## Se_W defect in freestanding single-layer 2H-WSe2 at −2% biaxial strain
r²SCAN+rVV10 results
thermodynamically stable charge state with the Fermi level at mid-gap: 0.00 e

## Mo_W+V_S defect complex in free-standing 2H-WS2 single layer
r²SCAN+rVV10 results
thermodynamically stable charge state with the Fermi level at mid-gap: 0.00 e

## Pd interstitial inside the layer of free-standing monolayer 2H-MoS2
HSE06 results
remark: a further charge may be stable
thermodynamically stable charge state with the Fermi level at mid-gap: 0.00 e
highest thermodynamically stable charge state: 1 e
most negative stable charge state: -1 e